crystal  space group  case  theory  remark  result
FeNiAu2  P4mm  Pd substituting for Ni, 1 in 8  PBEsol  -  energy of substitution -0.21 eV
Fe2Ni3  C2/m  -  PBEsol  -  incompressibility 215 GPa
trigonal KO9Rb2Ta3  No. 156  -  MACE-MPA-0 (machine-learned potential)  -  V/N 13.5 Å³ per atom
monoclinic GeSi5  No. 11  (0 0 1) surface plane, H-passivated thin film, t = 9.5 Å  r2SCAN  -  γ (relative to bulk and molecular H2) 0.125 J m⁻²
orthorhombic Mg2PdPt  No. 65  -  HSE06  -  incompressibility 116 GPa
tetragonal Pd9Y2Zr  No. 123  neutral yttrium self-interstitial (Y_i), 24-site supercell  HSE12s  -  electronic DOS in a window of about ±0.4 eV centered on the Fermi energy 0.176 states/eV per atom
W4Mo3  R3m  (11-20) surface, 11.1 Å film  optPBE-vdW  -  computed VBM–CBM gap 0.00 eV
NbMo3C4  Fmm2  -  HISS  -  electronic DOS in a window of about ±0.4 eV centered on the Fermi energy 0.300 states/eV per atom
monoclinic BaMg3O6Sr2  No. 5  -  HSE06  -  ρ 4.217 g/cm^3; average nearest-neighbor distance 2.090 angstrom; lattice constant a 10.02 angstrom; lattice parameter b 5.736 angstrom; unit-cell parameter c 6.601 angstrom; interaxial angle β in the conventional cell 90.88 degrees
orthorhombic AuGaTe2  No. 72  isolated sheet, 1L nanosheet  PET-OMAD-S+D3(BJ) (machine-learned potential)  -  energy of cleavage 0.80 J m⁻²
orthorhombic AlGaPdRu  No. 47  mercury substitutional on gallium (HgGa), substitution level 1/8  rev-vdW-DF2  -  electronic DOS in a window of about ±0.4 eV centered on the Fermi energy 0.297 states/eV per atom
cotunnite-type F2Mn  No. 62  (0 0 1) surface plane, 10.3 Å thick film  r2SCAN  not the ground state; doubtful: the cells may differ in a second way, such as a distortion that only some of them made, so their differences needn't come from the stated change  specific surface energy 0.34 J m⁻²